Computed values

At the r²SCAN level, cubic AlIn3P4 [P-43m] shows a hole polaron mass of 0.62 m_e.